DFT results

| Crystal | Symmetry | Functional | Volume [Å³/atom] |
|---|---|---|---|
| Li4OCl2 | I4/mmm | PBEsol+D3 | 12.8 |
| La$_{2}$CuCoGe$_{4}$ | Pm, no. 6 | PBEsol | 19.1 |
| PdCu$_{5}$Zn$_{6}$ | Cmmm, no. 65 | r2SCAN | 12.7 |
| Ti$_{2}$NbRh$_{2}$Cu$_{2}$Al | Pmm2, no. 25 | r2SCAN | 14.6 |
| UCoGe | Pnma | PBEsol | 16.2 |
| Sr$_{3}$NBi | P6$_{3}$/mmc, no. 194 | r2SCAN | 29.7 |
| Ti4Ru3Cu | Fmmm | r2SCAN | 14.4 |
| Ca$_{2}$Pd$_{2}$Sn$_{3}$Ge | Cm, no. 8 | r2SCAN | 22.3 |
| Sc$_{5}$CuZn$_{4}$ | P4/mmm, no. 123 | r2SCAN | 18.2 |
| AuAlGeSe$_{4}$ | C2, no. 5 | PET-MAD-S 1.6 (machine-learned potential) | 24.9 |
| Ta$_{3}$Mo$_{2}$Rh | P4/mmm, no. 123 | MACE-MPA-0 (machine-learned potential) | 16.7 |
| wolframite-type FeMoO4 | P2/c | PBEsol | 10.5 |